Computed values

1. Al_Ga + F near the interface of amorphous Al₂O₃ on amorphous InGaZnO₄, a-InGaZnO₄ side of interface 1, d = 2.2 Å: DFT-HSE06 (remark: one site in one model; this method missed its lab check) Fermi contact coupling of 17O at the atom carrying the most spin, charge state 0 -44.4 MHz
2. V_O + S near the interface of a-SiO₂ on a-InGaZnO₄ (model 2), a-InGaZnO₄ side of interface 1, d = 6.6 Å: DFT-HSE06 (remark: one site in one model; this method missed its lab check) Fermi contact coupling of 17O at the atom carrying the most spin, charge state +1 -81.4 MHz